Computed values

amorphous InGaZnO_x (In/Ga/Zn molar ratio 10/1/1), In atom (bonded to 5 O; to 6 O without the defect; 2.71 Å from the defect) at an O vacancy (charge +2; the missing O was bonded to 4 In; nearest metals In at 2.1 Å, In at 2.3 Å, In at 2.7 Å, In at 2.9 Å and In at 3.2 Å) by LAK on r²SCAN geometries (remark: such values missed their lab check, which had only other elements; a learned potential made the glass) → indium-115 quadrupolar coupling C_Q -130 MHz
one potassium atom on a suspended hexagonal BN single layer with one nitrogen monovacancy, transition state for permeation through the layer by r²SCAN+rVV10 → energy cost of deforming the sheet 7.80 eV
CF2 on chlorinated monoclinic HfO2(-111) with 2.3 singly coordinated (terminal) and 6.9 bridging Cl per nm², coverage 0.76 per nm², reacted: split into CFCl (with Cl from the surface, on Hf) and F (on Hf), 1 C-F bond opened by HSE06-D3//r²SCAN+rVV10 (remark: not checked against measurements; other products may be lower) → energy of reactive adsorption from the gas phase, negative for exothermic adsorption -0.71 eV
Ti3P (P42/n, no. 86) by optB88-vdW//rev-vdW-DF2 (remark: not checked against measurements) → ΔGf at T = 200 °C (harmonic, reference states: solid Ti, black P) -0.834 eV per atom, ΔGf at T = 300 °C (harmonic, reference states: solid Ti, black P) -0.828 eV per atom, ΔGf at T = 400 °C (harmonic, reference states: solid Ti, black P) -0.823 eV per atom
bare Ru(0001) slab, reaction [C2F3O2]* + Hf(NMe2)4 → NMe2* + [C2F3O2]Hf(NMe2)3* (Hf(NMe2)4 = tetrakis(dimethylamido)hafnium) at a full inhibitor layer of CF3COOH (bound by CF3COOH → C2O2F3* + ½ H2; 6.3 per nm²), less one molecule per cell,, slab cell with a surface area of 1.57 nm² by r²SCAN+rVV10 (remark: not checked against measurements; from a constrained structure, not a true saddle) → ETS relative to the separated reactants 0.52 eV
gaseous MoPhCl5, name: pentachloro(phenyl)molybdenum by r²SCAN-D4//ωB97X-D3(BJ) (remark: not checked against measurements) → vertical ionization energy 8.83 eV, adiabatic IE with rearrangement upon ionization 6.61 eV, electron affinity at the fixed neutral geometry 3.69 eV, adiabatic electron affinity 4.10 eV, vertical detachment energy (VDE) of the anion 4.12 eV
ordered InAs0.25P0.75 (P-43m, no. 215), point defect Sn_P, ordered compound, μi set to the pure elements by rev-vdW-DF2 with HSE06 band edges (remark: not checked against measurements) → defect formation energy at mid-gap 1.80 eV, q minimizing the formation energy E_f(q) at EF = Eg/2 above the VBM -1 e
adsorbed SiCl4 on silicon-terminated MoSi2(10-11) (hexagonal polymorph) by detailed balance with unit sticking on r²SCAN+rVV10//rev-vdW-DF2 (remark: the same calculation in rev-vdW-DF2 missed its lab check on binding energies) → log10 k_des(200 °C) in s⁻¹ 11.7, log10 k_des(300 °C) in s⁻¹ 12.3, log10 k_des(400 °C) in s⁻¹ 12.7